* Al$_2$O$_3$ (amorphous, bare surface), surface Al atom (bonded to 5 O; 2.5 Å below the adsorbate-free surface's top heavy atom) beside reacted ZnEt2 (split into C2H5Zn (on O) and C2H5 (on Al)), 0.90 nm⁻² coverage: r2SCAN+rVV10 (remark: one small patch, and a learned potential made the glass; other products may be lower) shortest Al-O bond distance 1.77 Å, largest bond length d(Al–O) 2.17 Å